Sr₂HfTiO₆ in #87 by LDA+U (remark: doubtful) → hole mass (harmonic mean over directions) 1.736 m_e
RuCuAl₄ in #97 by SevenNet-0 (machine-learned potential) → formation energy -0.43 eV per atom
ordered CdS₀.₂₅Te₀.₇₅ in #6 by Stillinger-Weber (force field) → volume 31.5 Å³ per atom
YCu in Pm-3m, (110) surface, 7.4 Å film by GGA-PBE → work function 3.22 eV